{"formula": "(101)-oriented alpha-cristobalite SiO2 with 4.9 Q3 Si-OH surface sites per nm²", "case": "band of the umbrella of CH3 bonded to N (one mode per cell) at the reacting site before the step O-Hf(NEtMe)(OH)2* + H2O → O-Hf(OH)3* + HNEtMe (earlier: Hf(NEtMe)4 binds at O-H and loses NEtMe as HNEtMe, then H2O replaces the grafted group's NEtMe with OH, releasing HNEtMe (twice)), in-plane cell area of 1.6 nm²", "xc": "r2SCAN+rVV10", "remark": "not checked against measurements", "infrared intensity (per cell, field normal to the surface) [km/mol]": 3.5}